DFT results

## gas-phase reaction Ti(C5Me5)(OMe)3 + HF → Ti(C5Me5)F(OMe)2 + MeOH
r²SCAN-D4//PBE0-D3(BJ) results
remark: not checked against measurements
enthalpy of reaction at 298 K: -49.7 kJ/mol

## gas-phase reaction CH2CCHC(CH2)OH → CH2CCHC(CH2)O + H
RPBE//PBE0-D3(BJ) results
remark: not checked against measurements
enthalpy of reaction at 298 K: 319.4 kJ/mol

## gas-phase reaction HfBr4 + H2S → HfBr3(SH) + HBr
CCSD(T)//PBE0-D3(BJ) results
remark: not checked against measurements
enthalpy of reaction at 298 K: 66.3 kJ/mol

## the gas-phase ligand exchange SiH(CH3)3 + Si2H6 → SiH2(CH3)2 + CH3SiH2SiH3
r²SCAN-D4//ωB97X-D3(BJ) results
remark: not checked against measurements
ΔH_rxn at 298 K: 5.9 kJ/mol

## gas-phase reaction As(OiPr)3 → As(OH)(OiPr)2 + propene
ωB97M-V//PBE0-D3(BJ) results
remark: not checked against measurements
enthalpy of reaction at 298 K: 60.7 kJ/mol
reaction Gibbs energy, ΔrG, at T = 298 K and p = 1 bar: 5 kJ/mol
reaction Gibbs energy, ΔrG, at T = 500 K and p = 1 bar: -35 kJ/mol
reaction Gibbs energy, ΔrG, at T = 700 K and p = 1 bar: -75 kJ/mol

## gas-phase reaction cyclo[C(CH2CH3)(SiI3)CHCHCHCH] → cyclo[C(CHCH3)CHCHCHCH] + SiHI3
ωB97M(2)//PBE0-D3(BJ) results
remark: not checked against measurements
enthalpy of reaction at 298 K: 132.0 kJ/mol

## gas-phase reaction SiMe3(NMe2) → SiHMe3 + MeN=CH2
PBE0-D3(BJ) results
remark: not checked against measurements
enthalpy of reaction at 298 K: 156.1 kJ/mol
reaction entropy at 298 K and 1 bar: 160 J/(mol K)

## gas-phase reaction Ga(NEtMe)3 + HF → GaF(NEtMe)2 + HNEtMe
CCSD(T)//PBE0-D3(BJ) results
remark: not checked against measurements
enthalpy of reaction at 298 K: -59.9 kJ/mol

## gas-phase reaction HfCp2Cl2 + cyclo[OSiH2OSiH2OSiH2] → Hf(OSiH2OSiH2OSiH2Cl)Cp2Cl, second reactant: a molecular model of a siloxane ring of three Si; surface modeled: silica
ωB97M-V//ωB97X-D3(BJ) results
remark: not checked against measurements
ΔH_rxn at 298 K: -11.1 kJ/mol
ΔrG(100 °C, 1 bar): 47.7 kJ/mol
ΔrG(200 °C, 1 bar): 65.0 kJ/mol
ΔrG(300 °C, 1 bar): 82.3 kJ/mol
ΔrG(400 °C, 1 bar): 99.7 kJ/mol

## gas-phase reaction CH3CHO → CH3 + HCO
optB88-vdW//PBE0-D3(BJ) results
enthalpy of reaction at 298 K: 340.8 kJ/mol

## gas-phase reaction Ge2H6 + HF → GeH2(GeH3)F + H2
r²SCAN-D4//PBE0-D3(BJ) results
enthalpy of reaction at 298 K: -41.9 kJ/mol

## gas-phase reaction Ru(acac)3 → Ru(acac)2(CH3) + CH3C(O)CHCO, acac: acetylacetonate
optB88-vdW//PBE0-D3(BJ) results
remark: not checked against measurements
enthalpy of reaction at 298 K: 230.4 kJ/mol

## gas-phase oxidative addition IrCp(CO) + NH3 → IrH(NH2)Cp(CO)
ωB97M-V//ωB97X-D3(BJ) results
remark: this method missed its lab check on transition metals' reaction enthalpies; strong spin-orbit coupling is left out
ΔH_rxn at 298 K: -130.8 kJ/mol
ΔrG(100 °C, 1 bar): -70.0 kJ/mol
ΔrG(200 °C, 1 bar): -53.7 kJ/mol
ΔrG(300 °C, 1 bar): -37.6 kJ/mol
ΔrG(400 °C, 1 bar): -21.6 kJ/mol

## gas-phase abstraction Al(CH3CH(CH3)O)(CH3)2 + OH → Al(CH3CH(CH3)O)(CH2)(CH3) + H2O
ωB97M-V//ωB97X-D3(BJ) results
ΔH_rxn at 298 K: -75.2 kJ/mol
ΔrG(100 °C, 1 bar): -76.2 kJ/mol
ΔrG(200 °C, 1 bar): -76.9 kJ/mol
ΔrG(300 °C, 1 bar): -77.7 kJ/mol
ΔrG(400 °C, 1 bar): -78.5 kJ/mol

## bimolecular gas-phase abstraction step SiH3 + TiCl4 → SiH3Cl + TiCl3
PW6B95-D3(BJ)//ωB97X-D3(BJ) results
remark: the same calculation in ωB97M-V missed its lab check on transition metals' reaction enthalpies
ΔH_rxn at 298 K: -93.6 kJ/mol

## gas-phase reaction Mo(NEtMe)6 → Mo(NHMe)(NEtMe)5 + C2H4
ωB97M-V//PBE0-D3(BJ) results
remark: not checked against measurements
enthalpy of reaction at 298 K: 67.1 kJ/mol
reaction Gibbs energy, ΔrG, at T = 298 K and p = 1 bar: 13 kJ/mol
reaction Gibbs energy, ΔrG, at T = 500 K and p = 1 bar: -24 kJ/mol
reaction Gibbs energy, ΔrG, at T = 700 K and p = 1 bar: -61 kJ/mol

## gas-phase ligand exchange Al(CH3CH(CH3)O)(CH3)2 + AlCl3 → Al(CH3)2Cl + Al(CH3CH(CH3)O)Cl2
r²SCAN-D4//ωB97X-D3(BJ) results
remark: not checked against measurements
ΔH_rxn at 298 K: -15.3 kJ/mol

## the gas-phase reaction GaMe2(OEt) → GaMe2(OH) + C2H4
PBE0-D3(BJ) results
remark: not checked against measurements
enthalpy of reaction at 298 K: 66.0 kJ/mol
reaction entropy at 298 K and 1 bar: 156 J/(mol K)

## gas-phase reaction SiH3Br → SiH2 + HBr
RPBE//PBE0-D3(BJ) results
remark: not checked against measurements
enthalpy of reaction at 298 K: 291.3 kJ/mol

## gas-phase reaction Rh(allyl)(C2H4)2 + NH3 → Rh(NH2)(C2H4)2 + propene
CCSD(T)//PBE0-D3(BJ) results
remark: not checked against measurements
enthalpy of reaction at 298 K: 110.7 kJ/mol

## gas-phase formation of Sc(CH3O)Br2 and HBr from ScBr3 and CH3OH by protonolysis
ωB97M-V//ωB97X-D3(BJ) results
remark: this method missed its lab check on transition metals' reaction enthalpies
ΔH_rxn at 298 K: 5.2 kJ/mol
ΔrG(100 °C, 1 bar): 4.2 kJ/mol
ΔrG(200 °C, 1 bar): 4.2 kJ/mol
ΔrG(300 °C, 1 bar): 4.1 kJ/mol
ΔrG(400 °C, 1 bar): 3.9 kJ/mol

## gas-phase reaction cyclo[C(CH3)CH2CH2CH2CH2CH] → cyclo[C(CH3)CHCH2CH2CHCH] + H2
CCSD(T)//PBE0-D3(BJ) results
remark: not checked against measurements
enthalpy of reaction at 298 K: 114.1 kJ/mol

## the gas-phase reaction Hf(NHEt)(NMe2)3 → Hf(NH2)(NMe2)3 + C2H4
ωB97M(2)//PBE0-D3(BJ) results
remark: not checked against measurements
enthalpy of reaction at 298 K: 68.5 kJ/mol

## gas-phase reaction AsH2I → AsH + HI
ωB97M-V//PBE0-D3(BJ) results
remark: not checked against measurements
enthalpy of reaction at 298 K: 192.9 kJ/mol
reaction Gibbs energy, ΔrG, at T = 298 K and p = 1 bar: 155 kJ/mol
reaction Gibbs energy, ΔrG, at T = 500 K and p = 1 bar: 130 kJ/mol
reaction Gibbs energy, ΔrG, at T = 700 K and p = 1 bar: 104 kJ/mol